- Ba8 Sb5 Te1 (No. 82): MS-B86bl N(E) within ~0.4 eV of EF 0.745 states/eV per atom
- O8 Sn1 Ti1 Zr2 (No. 51): GGA-PBEsol hole eff. mass (directional harmonic avg.) 2.120 m0, frequency of the highest optical mode at Γ in the computed cell 801.1 1/cm
- As1 Ga3 N1 Sb1 (No. 44), (010) face, 9.8 Å slab: DFT-LDA theoretical band gap 0.0 eV
- Cu3 Pd1 (No. 139), (100) face, 7.4 Å slab: GGA-PBEsol surface formation energy 1.8 J/m^2
- Au2 Cu2 Sn1 (No. 127), neutral Va(Sn) center, 30-atom supercell, elemental reference states: PET-OMat-S (machine-learned potential) formation energy E_f 1.0 eV
- Pt4Ag (I4/m), (110) surface, 13.3 Å film: HSE work function φ 5.3 eV
- Ag1 S2 (No. 9), Te(S) center (site 4 of 4), substituted fraction x = 1/24: HSE (remark: doubtful: it includes the strain energy of another functional's geometry) substitutional energy 0.3 eV
- ZrTeSe4 (P2/m), sheet, 1 layer: HSE06+D3 theoretical minimum vertical band gap 1.492 eV
- V2Pd3 (Cmcm), (001) surface, 4.3 Å film: MS-B86bl N(E) within ~0.2 eV of EF 1.110 states/eV per atom
- Br5 In1 Na4 (No. 87), (100) face, 14.4 Å slab: HSE theoretical minimum vertical band gap 3.094 eV
- YCu3Al2 (P6/mmm): HSE N(E) within ~0.4 eV of EF 0.355 states/eV per atom
- Cu2 Ge1 La1 Si1 (No. 107), Sb(Si) center, substituted fraction x = 1/5: SevenNet-l3i5 (machine-learned potential) substitutional energy 0.2 eV
- Ga1 Ge2 V5 (No. 15), neutral Va(V) center (6-fold site), 32-atom supercell: r2SCAN+SOC N(E) within ~0.4 eV of EF 0.794 states/eV per atom
- A15 Nb₃Si (No. 223), Ta(Nb) center, substituted fraction x = 1/24: r²SCAN lattice parameter a 5.098 Å, ⟨dNN⟩ (dopant site, 14-fold coordination) 2.957 Å, relative change in mean atomic volume -0.008 %
- Br1 F2 K3 (No. 71), (100) face, 10.7 Å slab: DFT-LDA ionization potential 5.1 eV
- Sn2 Ta1 (No. 140), (101) face, 8.6 Å slab: optB88-vdW N(E) within ~0.2 eV of EF 0.529 states/eV per atom